DFT results

We ran r2SCAN+rVV10 on the band of the bend of OH bonded to Si (mixed with the antisymmetric Si-O stretch of OH bonded to Si; motion of the slab's own bonds; the 2nd highest in wavenumber of 4 such; one mode per cell) at the reacting site before the step O-H* + HfCl4 → O-HfCl3* + HCl on amorphous SiO₂ surface with 4.1 OH groups per nm² (1.5 nm² surface cell) (remark: not checked against measurements; one small patch, and a learned potential made the glass) and found that its surface-normal component of the infrared intensity per cell is 20 km/mol.
We ran r2SCAN+rVV10 on the band of the Hf-Cl stretch of Cl bonded to Hf (mixed with the motion of the slab's own bonds; the lower in wavenumber of 2 such; one mode per cell) at the reacting site after the step N-H* + HfCl4 → N-HfCl3* + HCl on Si(100)-(2×1), with one NH2 and one H on each dimer, and every NH2 on the same side of the row (1.2 nm² cell) (remark: not checked against measurements; this method's intensities are noisy on Si and Ge, and weak ones by twofold or more; the product may have lower forms; less sure, as it couples to atoms that were held) and found that its surface-normal component of the infrared intensity per cell is 0.2 km/mol.
When the band of the antisymmetric C-H stretch of CH3 bonded to Si (6 modes per cell) at the reacting site after the step N-H* + SiMe3Cl → N-SiMe3* + HCl on β-Si3N4(0001) with 6.0 NH2 and 6.0 NH per nm² (1.5 nm² cell) is calculated with PBEsol (remark: not checked against measurements; the product may have lower forms), the surface-normal component of the infrared intensity per cell is 25 km/mol.